Calculated properties

With PBEsol, we obtain for Ca/Ta co-substituted Pca2₁ HfO$_2$ (Ca on 3.12% of cation sites, Ta on 6.25% of cation sites) (stress-free, one SQS (Hf$_{29}$Ta$_2$CaO$_{64}$), homogeneous switching, polar layers become spacers and spacers become polar) (remark: the same calculation in r2SCAN+rVV10 missed its lab check; another path to the same state is lower; real films switch at far lower fields) an intrinsic switching field from the maximum slope of the energy path, forward of 14.9 MV/cm and an intrinsic coercive field from the maximum slope of the switching path, backward of 13.7 MV/cm.
Calculations on diffusion of the pair of substitutional Cl and a vacancy on Ru sites along the coincidence interface of RuAl(110) with Ti-terminated TiN(111) (13:21 supercell match, relative rotation 11.3°, with the strain (1.7% and -1.2%) applied to TiN) with PBEsol (remark: the same calculation in r2SCAN missed its lab check; an idealized interface; a path might leave an antisite behind) yield a migration energy along [001] of 3.93 eV, a migration energy along [1$\bar{1}$0] of 3.93 eV, a migration barrier along the easiest direction, referenced to bulk of 1.57 eV and a migration barrier in the easiest direction minus the bulk's, plus the segregation energy of -0.68 eV.
Calculations on a dangling bond on a Ge atom back-bonded to three Ge atoms, with O added, near the interface between GeO$_2$ and Ge(001) (d$_{int}$ = 1.4 Å (in Ge, from interface #2)) with r2SCAN (remark: one site in one model; the site was built around H, so may be tight; a lower structure may be missing; the passivant also bonds to other atoms; not checked against measurements) yield a passivation energy relative to O$_2$ molecules (negative if exothermic) with the Fermi level at Ge midgap of -2.11 eV and a H$_2$O-based passivation reaction energy with H$_2$ by-product (negative if exothermic), Fermi energy at mid-gap of germanium of 0.37 eV.
With r²SCAN ΔSCF on r²SCAN+rVV10 geometries, we obtain for a C atom (in C3H9Si; bonded to 3 H and Si; one of 3 alike) of reacted SiHMe3 (split into C3H9Si (on O) and H (on Ga)) on clean β-Ga$_2$O$_3$(010) slab (adsorbed at a surface density of 0.73 × 10¹⁴ per cm²) (remark: its lab check passed, but had no case like this; the surface is metastable, as it has a lower form; other products may be lower) a binding energy E$_b$ of the carbon 1s level with respect to the vacuum level of the surface without adsorbates (calibrated to one measured line) of 289.76 eV.
Calculations on the band of the Ru-C stretch of C bonded to O and Ru (one mode per cell) at the reacting site after the step W(CO)6 → W(CO)5* + CO* on bare Ru(0001) (1.0 nm² cell) with PBEsol (remark: not checked against measurements; the product may have lower forms) yield an out-of-plane IR intensity per cell of 0.0 km/mol.
With binary-encounter-Bethe (BEB) theory on Hartree-Fock orbitals with an ωB97M-V threshold, we obtain for gaseous PtF (name: platinum monofluoride) (remark: not checked against measurements; its ionization threshold is unsure) an electron-impact total ionization cross section (TICS) at 10 eV of 0.00315 Å² and an electron-impact total ionization cross section (TICS) at 12 eV of 0.303 Å².
Calculations on Cr substituting for Hf in ordered Hf$_{0.5}$Zr$_{0.5}$O$_2$ (space group Pc) (polar orthorhombic phase, Hf and Zr in alternate (001) planes, charge +1, spin 1/2, about C1 symmetry, nucleus: Zr with 7 O at 2.03 to 2.30 Å, 3.33 Å from the atom with the most spin) with r²SCAN on HSE06 geometries (remark: hardly checked against measurements for such a metal; may be spin-contaminated; the isotropic part is numerically unsure by about 3 MHz; the isotropic part lacks core polarization; in a test radical the isotropic part was over 25% off the all-electron value) yield a ⁹¹Zr isotropic hyperfine coupling constant of -12.8 MHz.
Calculations on Y substituting for Te in alpha-TeO$_2$ (optimal growth conditions for doping, Y at -9 eV and Te at -0.97 eV on a chemical-potential scale where the pure elements are 0) with r²SCAN with HSE06 band edges (remark: not converged with the cell's size; not checked against measurements) yield a formation energy (charge +1, Fermi level at VBM) of 1.06 eV.
With RPBE//r²SCAN+rVV10, we obtain for the reaction Cl(g) → Cl(surface) on restructured bare (0001) surface of β-Si$_3$N$_4$ following adsorption of 2.7 chlorine atoms per square nanometer (1.50 nm² surface cell) (remark: not checked against measurements; a rebuilt layer, which a real surface needn't reach; its edge-sharing tetrahedra may be unusually reactive) an average reaction energy from zero to this coverage of -2.99 eV.
Calculations on an ordered monolayer of the carboxylic acid C13H23F3O2 (R-COOH → RCOO* + ½ H2, R = 12,12,12-trifluorododecyl) on unmodified rhodium (111) (1-molecule cell, 3.22 molecules/nm²) with optB88-vdW on rev-vdW-DF2 geometries (remark: not checked against measurements; noisy by about 0.05 eV) yield a surface work function prior to functionalisation of 5.47 eV.
With optB88-vdW on rev-vdW-DF2 geometries, we obtain for an ordered monolayer of the sulfonic acid C4H10O3S (R-SO3H → RSO3* + H*, R = butyl, H* on a surface anion) on clean (100) facet of MgO (remark: not checked against measurements; a small difference, which magnifies errors) an incremental reaction energy per added molecule (3.25 → 3.79 nm⁻², negative if exothermic) of -0.2 eV and an incremental reaction energy per added molecule (3.79 → 4.55 nm⁻², negative if exothermic) of -3.8 eV.
With optB88-vdW//rev-vdW-DF2, we obtain for the splitting of adsorbed CNH into adsorbed CN and one hydrogen adatom on the silicon-terminated (210) face of HfSi (axis lengths b < c < a) (remark: the same calculation in rev-vdW-DF2 missed its lab check) an E$_a$ from the adsorbed reactant of 1.00 eV.
Calculations on an In atom (bonded to 6 O; 3.98 Å from the defect) at an O vacancy holding one H (charge +1; as H on metal; the missing O was bonded to 4 In; nearest metals In at 2.1 Å, In at 2.1 Å, In at 2.4 Å, In at 2.5 Å and Ga at 3.4 Å) in In-Ga-O in the amorphous phase (In:Ga at. ratio 2:1) with r2SCAN (remark: not checked against measurements; a learned potential made the glass; without the cell's charged background, about 0.2 eV higher per unit of positive charge; with the core hole its sign may differ) yield an In 1s binding energy shift in the initial-state approximation, relative to the In mean in the pristine film of -0.13 eV and a ΔE$_B$(In 1s, initial state) with respect to the same site in the defect-free cell of 0.15 eV.
Calculations on the first intermediate in the aqueous cleavage of the Si-O bond of SiF3-OZr(OH)3 (a cluster model of a silicate of Zr) by HF2⁻ (3 further explicit waters, etchant at 1 mol/L, associative path; at this point: adduct) with ωB97M-V/SMD//B3LYP-D4 yield a Si–O(leaving group) Wiberg bond index of 0.76, an IAO atomic charge at the Si centre of 2.03 e and an IAO charge on the leaving O of -0.94 e.
With RPBE-D3//r²SCAN+rVV10, we obtain for BF$_3$ on clean monoclinic HfO$_2$(001) (molecular adsorption, coverage 0.95 nm⁻²) (remark: not checked against measurements; partly dissociated, with a bond stretched by over 18%; the surface is metastable, as it has a lower form; at best metastable, as a reacted form is lower in r2SCAN+rVV10; a bond of the surface opens) an adsorbate binding energy E$_b$ (more negative = stronger binding) of -2.16 eV.
With PBEsol on HSE06 geometries, we obtain for interstitial O (charge 0; 1.7 Å into the amorphous InGaZnO4 from the interface; nearest its centre are O at 0.0 Å, O at 1.4 Å and Ga at 1.9 Å) in a stack of amorphous SiO2 on amorphous InGaZnO4 (remark: atoms' shifts narrowly missed their lab check; one small model of the interface) a defect-induced O 1s BE shift in the initial-state approximation (one atom, 2.9 Å from the defect center) of -0.22 eV, an initial-state O 1s BE shift due to the defect for the atom with the 3rd highest of 3 distinct values 3.0 Å from its center of -0.06 eV, a defect-induced initial-state O 1s binding-energy shift for one atom 3.0 Å from the defect center (2nd highest value among 3 site types at that distance) of 0.01 eV, an initial-state O 1s core-level shift (CLS) in binding energy due to the defect for a single atom at 3.0 Å from its centre (highest in value of 3 inequivalent sites there) of 0.11 eV, a defect-induced O 1s core-level binding energy shift (initial-state approximation, mean of 2 atoms at 3.2 Å from the defect centre) of -0.04 eV and a defect-induced O 1s BE shift in the initial-state approximation (one atom, 3.4 Å from the defect center) of 0.10 eV.